Computed values

PdSiS3 [Pmma] | HSE06 | calculated minimum direct band gap: 2.54 eV | volumetric mass density: 2.96 g/cm³
potassium iodoplatinate (K2PtI6) [I4/m] | r²SCAN+rVV10 | formation enthalpy: -0.9 eV/atom
intermetallic MgPdAl [Pnma] | PBE | volume: 17 A^3/atom
CuGaGeS4 [I-4], temperature: 300 | r2SCAN | maximum directional lattice thermal conductivity at 300 K from the Boltzmann transport equation with r2SCAN: 15.68 W m⁻¹ K⁻¹ | lowest principal lattice thermal conductivity at 300 K from the phonon Boltzmann equation with r2SCAN force constants: 10.58 W m⁻¹ K⁻¹ | highest-to-lowest directional ratio of lattice thermal conductivity κ_l at 300 K obtained by solving the BTE with r2SCAN force constants: 1.48 | isotropic average of the lattice thermal conductivity tensor at 300 K without isotopic disorder (phonon Boltzmann equation, r2SCAN meta-GGA): 12.60 W m⁻¹ K⁻¹ | mean relative phonon linewidth at 300 K (BTE, r2SCAN): 1.6 % | fraction of the phonon thermal conductivity carried by interband tunneling at 300 K (r2SCAN BTE): 1 %
SrLaTc4Si4 (strontium lanthanum technetium silicide) [Cmmm] | a learned potential, quasi-harmonic to first order, on a structure that the potential relaxed and DFT didn't | orientationally averaged coefficient of linear thermal expansion α at 300 K from a machine-learned interatomic potential: 7.1 ppm/K | average linear CTE (300–1000 K, MLIP): 7.7 ppm/K | Grüneisen parameter γ at 300 K (MLIP): 1.26 | thermal pressure coefficient at 300 K from a machine-learning potential: 2.58 MPa/K | α_a(300 K) from a machine-learned interatomic potential: 5.3 ppm/K | coefficient of thermal expansion in the b direction at 300 K calculated with a machine learning interatomic potential: 16.3 ppm/K
BaYZn3GaO7 [P63mc] | HSE06 | calculated minimum direct band gap: 4.06 eV
BaNbS3 (barium niobium sulfide) [P63/mmc] | r²SCAN+rVV10 | minimum plasma energy over polarizations: 1.31 eV | α_sol (flat surface): 69 % | plasmonic FOM (−Re ε/Im ε) at 633 nm: 0.00 | reflectance at 633 nm: 33 %
Pt2SbTe2 [R3m] | r²SCAN+rVV10 | total magnetic moment per atom: 0.0 μ_B/atom
intermetallic Tc2Rh3 [R-3m] | r2SCAN | volume: 14 A^3/atom
NaLi2H3 (sodium lithium hydride) [P-3m1] | r²SCANh | formation enthalpy: -0.4 eV/atom
PdTl [P6/mmm] | PBEsol | formation enthalpy: -0.2 eV/atom
ThSbTe2 [Amm2] | r2SCAN | α_sol (flat surface): 47 % | plasmonic FOM (−Re ε/Im ε) at 633 nm: 0.00 | reflectance at 633 nm: 45 % | visible light transmittance of a film 10 nm thick: 38 %